Computed values

cubic strontium disilicide, r²SCAN geometry / PBEsol + Boltzmann transport with a constant mean free path (remark: the same calculation in r2SCAN missed its lab check; it has a gap, or nearly one, in some functional, so may be no metal) / ordinary Hall coefficient R_0 in the weak-field limit at 295 K (negative for electron-like carriers): 47.9 ×10⁻¹⁰ m³/C
Lu2Ir3Si5 (Ibam, no. 72), crystal structure from r2SCAN, cell edges c, a, b in order of increasing length / LAK + Boltzmann transport with a constant relaxation time (remark: the same calculation in r2SCAN missed its lab check on Hall coefficients for a constant mean free path) / normal Hall coefficient at 295 K (low field along a, negative for n-type conduction): 8.96 ×10⁻¹⁰ m³/C / ordinary R_H (B ∥ b, B → 0, 295 K): -1.97 ×10⁻¹⁰ m³/C / low-field ordinary R_H (295 K, H ∥ c): 5.63 ×10⁻¹⁰ m³/C / direction-averaged ordinary low-field Hall coefficient R_H at 295 K (negative for electrons): 4.21 ×10⁻¹⁰ m³/C
Ta3Sn (Pm-3n, no. 223), r²SCAN geometry / LAK + Boltzmann transport with a constant relaxation time (remark: the same calculation in r2SCAN missed its lab check on Hall coefficients for a constant mean free path) / ordinary Hall coefficient R_0 in the weak-field limit at 295 K (negative for electron-like carriers): 4.70 ×10⁻¹⁰ m³/C
LaPdSb2 (P4/nmm), r2SCAN structure / r2SCAN + spin-orbit coupling + Boltzmann transport with a constant mean free path (remark: the same calculation in r2SCAN missed its lab check; without dispersion, so weakly bound layers or chains may lie too far apart; the mean Hall coefficient's sign depends on the scattering that is assumed; so anisotropic that a polycrystal's value can lie far from the mean) / normal Hall coefficient at 295 K (low field along a, negative for n-type conduction): 2.92 ×10⁻¹⁰ m³/C / low-field ordinary R_H (295 K, H ∥ c): 2.10 ×10⁻¹⁰ m³/C / direction-averaged ordinary low-field Hall coefficient R_H at 295 K (negative for electrons): 2.64 ×10⁻¹⁰ m³/C
Sc4Ru7Ge6 (Im-3m, no. 229), r²SCAN geometry / HSE06 + Boltzmann transport with a constant mean free path (remark: the same calculation in r2SCAN missed its lab check; the mean Hall coefficient's sign depends on the scattering that is assumed) / ordinary Hall coefficient R_0 in the weak-field limit at 295 K (negative for electron-like carriers): 2.52 ×10⁻¹⁰ m³/C
TaIrSi (Pnma, no. 62), at the r2SCAN equilibrium geometry, lattice constants ordered b < a < c / r2SCAN + spin-orbit coupling + Boltzmann transport with a constant relaxation time (remark: the same calculation in r2SCAN missed its lab check on Hall coefficients for a constant mean free path; a component's sign depends on the scattering that is assumed) / normal Hall coefficient at 295 K (low field along a, negative for n-type conduction): -9.06 ×10⁻¹⁰ m³/C / ordinary R_H (B ∥ b, B → 0, 295 K): -4.22 ×10⁻¹⁰ m³/C / low-field ordinary R_H (295 K, H ∥ c): -33.1 ×10⁻¹⁰ m³/C / direction-averaged ordinary low-field Hall coefficient R_H at 295 K (negative for electrons): -15.4 ×10⁻¹⁰ m³/C
YRh3Si2 (P6/mmm, no. 191), r²SCAN geometry / r2SCAN + spin-orbit coupling + Boltzmann transport with a constant mean free path (remark: the same calculation in r2SCAN missed its lab check; so anisotropic that a polycrystal's value can lie far from the mean) / normal Hall coefficient at 295 K (low field along a, negative for n-type conduction): 0.074 ×10⁻¹⁰ m³/C / low-field ordinary R_H (295 K, H ∥ c): -11.1 ×10⁻¹⁰ m³/C / direction-averaged ordinary low-field Hall coefficient R_H at 295 K (negative for electrons): -3.66 ×10⁻¹⁰ m³/C
La2RhSi3 (P6/mmm), r2SCAN structure / LAK + Boltzmann transport with a constant mean free path (remark: the same calculation in r2SCAN missed its lab check) / normal Hall coefficient at 295 K (low field along a, negative for n-type conduction): -3.21 ×10⁻¹⁰ m³/C / low-field ordinary R_H (295 K, H ∥ c): 21.3 ×10⁻¹⁰ m³/C / direction-averaged ordinary low-field Hall coefficient R_H at 295 K (negative for electrons): 4.95 ×10⁻¹⁰ m³/C
AlB2-type vanadium diboride (P6/mmm, no. 191), r²SCAN geometry / LAK + Boltzmann transport with a constant relaxation time (remark: the same calculation in r2SCAN missed its lab check on Hall coefficients for a constant mean free path) / normal Hall coefficient at 295 K (low field along a, negative for n-type conduction): -1.12 ×10⁻¹⁰ m³/C / low-field ordinary R_H (295 K, H ∥ c): -1.09 ×10⁻¹⁰ m³/C / direction-averaged ordinary low-field Hall coefficient R_H at 295 K (negative for electrons): -1.11 ×10⁻¹⁰ m³/C
HfIrSn (P-62m, no. 189), r²SCAN geometry / r2SCAN + Boltzmann transport with a constant relaxation time (remark: this method missed its lab check on Hall coefficients for a constant mean free path; so anisotropic that a polycrystal's value can lie far from the mean; numerically unsure, as it hardly conducts in one direction) / normal Hall coefficient at 295 K (low field along a, negative for n-type conduction): 10.5 ×10⁻¹⁰ m³/C / low-field ordinary R_H (295 K, H ∥ c): 7.90 ×10⁻¹⁰ m³/C / direction-averaged ordinary low-field Hall coefficient R_H at 295 K (negative for electrons): 9.65 ×10⁻¹⁰ m³/C
HfCuSiAs (P4/nmm, no. 129), r²SCAN geometry / r2SCAN + Boltzmann transport with a constant mean free path (remark: this method missed its lab check; a component's sign depends on the scattering that is assumed; the bands' parts of the mean Hall coefficient nearly cancel, so unequal scattering could change even its sign; so anisotropic that a polycrystal's value can lie far from the mean) / normal Hall coefficient at 295 K (low field along a, negative for n-type conduction): -9.24 ×10⁻¹⁰ m³/C / low-field ordinary R_H (295 K, H ∥ c): -0.433 ×10⁻¹⁰ m³/C / direction-averaged ordinary low-field Hall coefficient R_H at 295 K (negative for electrons): -6.31 ×10⁻¹⁰ m³/C
Sc2BC2 (I4/mmm), r2SCAN structure / r2SCAN + Boltzmann transport with a constant relaxation time (remark: this method missed its lab check on Hall coefficients for a constant mean free path; a component's sign depends on the scattering that is assumed) / normal Hall coefficient at 295 K (low field along a, negative for n-type conduction): -0.576 ×10⁻¹⁰ m³/C / low-field ordinary R_H (295 K, H ∥ c): -1.25 ×10⁻¹⁰ m³/C / direction-averaged ordinary low-field Hall coefficient R_H at 295 K (negative for electrons): -0.801 ×10⁻¹⁰ m³/C
TaZn2 (P6_3/mmc, no. 194), r²SCAN geometry / LAK + Boltzmann transport with a constant mean free path (remark: the same calculation in r2SCAN missed its lab check; the mean Hall coefficient's sign depends on the scattering that is assumed) / normal Hall coefficient at 295 K (low field along a, negative for n-type conduction): 7.30 ×10⁻¹⁰ m³/C / low-field ordinary R_H (295 K, H ∥ c): -3.14 ×10⁻¹⁰ m³/C / direction-averaged ordinary low-field Hall coefficient R_H at 295 K (negative for electrons): 3.82 ×10⁻¹⁰ m³/C
rock-salt LaSe (Fm-3m), r2SCAN structure / r2SCAN + spin-orbit coupling + Boltzmann transport with a constant mean free path (remark: the same calculation in r2SCAN missed its lab check; without dispersion, so weakly bound layers or chains may lie too far apart) / ordinary Hall coefficient R_0 in the weak-field limit at 295 K (negative for electron-like carriers): -2.85 ×10⁻¹⁰ m³/C
θ-copper dialuminide (I4/mcm, no. 140), r²SCAN geometry / LAK + Boltzmann transport with a constant mean free path (remark: the same calculation in r2SCAN missed its lab check; a component's sign depends on the scattering that is assumed) / normal Hall coefficient at 295 K (low field along a, negative for n-type conduction): 0.960 ×10⁻¹⁰ m³/C / low-field ordinary R_H (295 K, H ∥ c): 0.109 ×10⁻¹⁰ m³/C / direction-averaged ordinary low-field Hall coefficient R_H at 295 K (negative for electrons): 0.677 ×10⁻¹⁰ m³/C
Lu3Ni7B2 (P6_3/mmc, no. 194), r²SCAN geometry / HSE06 + Boltzmann transport with a constant relaxation time (remark: the same calculation in r2SCAN missed its lab check on Hall coefficients for a constant mean free path) / normal Hall coefficient at 295 K (low field along a, negative for n-type conduction): -3.45 ×10⁻¹⁰ m³/C / low-field ordinary R_H (295 K, H ∥ c): -4.76 ×10⁻¹⁰ m³/C / direction-averaged ordinary low-field Hall coefficient R_H at 295 K (negative for electrons): -3.89 ×10⁻¹⁰ m³/C
LaRhIn2 (Cmcm), r2SCAN structure, axes a < c < b / LAK + Boltzmann transport with a constant mean free path (remark: the same calculation in r2SCAN missed its lab check) / normal Hall coefficient at 295 K (low field along a, negative for n-type conduction): -2.75 ×10⁻¹⁰ m³/C / ordinary R_H (B ∥ b, B → 0, 295 K): 4.93 ×10⁻¹⁰ m³/C / low-field ordinary R_H (295 K, H ∥ c): 1.90 ×10⁻¹⁰ m³/C / direction-averaged ordinary low-field Hall coefficient R_H at 295 K (negative for electrons): 1.36 ×10⁻¹⁰ m³/C
β′-AgZn (Pm-3m, no. 221), r²SCAN geometry / r2SCAN + spin-orbit coupling + Boltzmann transport with a constant mean free path (remark: the same calculation in r2SCAN missed its lab check; the mean Hall coefficient's sign depends on the scattering that is assumed) / ordinary Hall coefficient R_0 in the weak-field limit at 295 K (negative for electron-like carriers): 0.483 ×10⁻¹⁰ m³/C
PbTa3S6 (P6_3/mcm, no. 193), r²SCAN geometry / r2SCAN + spin-orbit coupling + Boltzmann transport with a constant relaxation time (remark: the same calculation in r2SCAN missed its lab check on Hall coefficients for a constant mean free path; so anisotropic that a polycrystal's value can lie far from the mean) / normal Hall coefficient at 295 K (low field along a, negative for n-type conduction): 11.1 ×10⁻¹⁰ m³/C / low-field ordinary R_H (295 K, H ∥ c): 14.9 ×10⁻¹⁰ m³/C / direction-averaged ordinary low-field Hall coefficient R_H at 295 K (negative for electrons): 12.4 ×10⁻¹⁰ m³/C
MoSi2-type Au2Al, r²SCAN geometry / LAK + Boltzmann transport with a constant relaxation time (remark: the same calculation in r2SCAN missed its lab check on Hall coefficients for a constant mean free path; the lattice has imaginary phonons at 295 K in one or more functionals) / normal Hall coefficient at 295 K (low field along a, negative for n-type conduction): 0.538 ×10⁻¹⁰ m³/C / low-field ordinary R_H (295 K, H ∥ c): 0.281 ×10⁻¹⁰ m³/C / direction-averaged ordinary low-field Hall coefficient R_H at 295 K (negative for electrons): 0.452 ×10⁻¹⁰ m³/C
YRh2B2C (I4/mmm, no. 139), r²SCAN geometry / LAK + Boltzmann transport with a constant mean free path (remark: the same calculation in r2SCAN missed its lab check) / normal Hall coefficient at 295 K (low field along a, negative for n-type conduction): 2.31 ×10⁻¹⁰ m³/C / low-field ordinary R_H (295 K, H ∥ c): 3.25 ×10⁻¹⁰ m³/C / direction-averaged ordinary low-field Hall coefficient R_H at 295 K (negative for electrons): 2.63 ×10⁻¹⁰ m³/C
La3Ir2 (R-3, no. 148), r²SCAN geometry / LAK + Boltzmann transport with a constant relaxation time (remark: the same calculation in r2SCAN missed its lab check on Hall coefficients for a constant mean free path; the structure isn't fully relaxed) / normal Hall coefficient at 295 K (low field along a, negative for n-type conduction): 0.135 ×10⁻¹⁰ m³/C / low-field ordinary R_H (295 K, H ∥ c): -10.4 ×10⁻¹⁰ m³/C / direction-averaged ordinary low-field Hall coefficient R_H at 295 K (negative for electrons): -3.39 ×10⁻¹⁰ m³/C
NbRh (P4/mmm, no. 123), r²SCAN geometry / r2SCAN + spin-orbit coupling + Boltzmann transport with a constant relaxation time (remark: the same calculation in r2SCAN missed its lab check on Hall coefficients for a constant mean free path; the lattice has imaginary phonons at 295 K in one or more functionals) / normal Hall coefficient at 295 K (low field along a, negative for n-type conduction): 1.42 ×10⁻¹⁰ m³/C / low-field ordinary R_H (295 K, H ∥ c): 0.976 ×10⁻¹⁰ m³/C / direction-averaged ordinary low-field Hall coefficient R_H at 295 K (negative for electrons): 1.27 ×10⁻¹⁰ m³/C
TiPdGe (P-62m, no. 189), r²SCAN geometry / HSE06 + Boltzmann transport with a constant mean free path (remark: the same calculation in r2SCAN missed its lab check; the mean Hall coefficient's sign depends on the scattering that is assumed) / normal Hall coefficient at 295 K (low field along a, negative for n-type conduction): -12.7 ×10⁻¹⁰ m³/C / low-field ordinary R_H (295 K, H ∥ c): -15.6 ×10⁻¹⁰ m³/C / direction-averaged ordinary low-field Hall coefficient R_H at 295 K (negative for electrons): -13.7 ×10⁻¹⁰ m³/C
Ti2CS MAX phase, r²SCAN geometry / PBEsol + Boltzmann transport with a constant relaxation time (remark: the same calculation in r2SCAN missed its lab check on Hall coefficients for a constant mean free path) / normal Hall coefficient at 295 K (low field along a, negative for n-type conduction): -20.5 ×10⁻¹⁰ m³/C / low-field ordinary R_H (295 K, H ∥ c): -12.7 ×10⁻¹⁰ m³/C / direction-averaged ordinary low-field Hall coefficient R_H at 295 K (negative for electrons): -17.9 ×10⁻¹⁰ m³/C
YNi3Ga2 (P6/mmm, no. 191), r²SCAN geometry / PBEsol + Boltzmann transport with a constant mean free path (remark: the same calculation in r2SCAN missed its lab check; the mean Hall coefficient's sign depends on the scattering that is assumed; so anisotropic that a polycrystal's value can lie far from the mean) / normal Hall coefficient at 295 K (low field along a, negative for n-type conduction): -1.68 ×10⁻¹⁰ m³/C / low-field ordinary R_H (295 K, H ∥ c): -1.15 ×10⁻¹⁰ m³/C / direction-averaged ordinary low-field Hall coefficient R_H at 295 K (negative for electrons): -1.50 ×10⁻¹⁰ m³/C
YMgTl (P-62m, no. 189), r²SCAN geometry / r2SCAN + spin-orbit coupling + Boltzmann transport with a constant mean free path (remark: the same calculation in r2SCAN missed its lab check; the mean Hall coefficient's sign depends on the scattering that is assumed; so anisotropic that a polycrystal's value can lie far from the mean) / normal Hall coefficient at 295 K (low field along a, negative for n-type conduction): -125 ×10⁻¹⁰ m³/C / low-field ordinary R_H (295 K, H ∥ c): 75.2 ×10⁻¹⁰ m³/C / direction-averaged ordinary low-field Hall coefficient R_H at 295 K (negative for electrons): -58.4 ×10⁻¹⁰ m³/C
iridium oxide (P4_2/mnm, no. 136), r²SCAN geometry / PBEsol + Boltzmann transport with a constant relaxation time (remark: the same calculation in r2SCAN missed its lab check on Hall coefficients for a constant mean free path) / normal Hall coefficient at 295 K (low field along a, negative for n-type conduction): 2.49 ×10⁻¹⁰ m³/C / low-field ordinary R_H (295 K, H ∥ c): -1.11 ×10⁻¹⁰ m³/C / direction-averaged ordinary low-field Hall coefficient R_H at 295 K (negative for electrons): 1.29 ×10⁻¹⁰ m³/C
YAuIn (P-62m, no. 189), r²SCAN geometry / HSE06 + Boltzmann transport with a constant mean free path (remark: the same calculation in r2SCAN missed its lab check; so anisotropic that a polycrystal's value can lie far from the mean) / normal Hall coefficient at 295 K (low field along a, negative for n-type conduction): 3.26 ×10⁻¹⁰ m³/C / low-field ordinary R_H (295 K, H ∥ c): 46.8 ×10⁻¹⁰ m³/C / direction-averaged ordinary low-field Hall coefficient R_H at 295 K (negative for electrons): 17.8 ×10⁻¹⁰ m³/C
BaMgGe (P4/nmm, no. 129), r²SCAN geometry / PBEsol + Boltzmann transport with a constant mean free path (remark: the same calculation in r2SCAN missed its lab check; the mean Hall coefficient's sign depends on the scattering that is assumed; so anisotropic that a polycrystal's value can lie far from the mean) / normal Hall coefficient at 295 K (low field along a, negative for n-type conduction): -33.0 ×10⁻¹⁰ m³/C / low-field ordinary R_H (295 K, H ∥ c): 49.3 ×10⁻¹⁰ m³/C / direction-averaged ordinary low-field Hall coefficient R_H at 295 K (negative for electrons): -5.54 ×10⁻¹⁰ m³/C
TaBe3 (R-3m, no. 166), r²SCAN geometry / HSE06 + Boltzmann transport with a constant relaxation time (remark: the same calculation in r2SCAN missed its lab check on Hall coefficients for a constant mean free path; the mean Hall coefficient's sign depends on the scattering that is assumed) / normal Hall coefficient at 295 K (low field along a, negative for n-type conduction): 3.96 ×10⁻¹⁰ m³/C / low-field ordinary R_H (295 K, H ∥ c): -1.72 ×10⁻¹⁰ m³/C / direction-averaged ordinary low-field Hall coefficient R_H at 295 K (negative for electrons): 2.07 ×10⁻¹⁰ m³/C
Ca4Pd4Si3 (C2/c, no. 15), r2SCAN-relaxed structure, b < c < a / LAK + Boltzmann transport with a constant mean free path (remark: the same calculation in r2SCAN missed its lab check) / direction-averaged ordinary low-field Hall coefficient R_H at 295 K (negative for electrons): 2.38 ×10⁻¹⁰ m³/C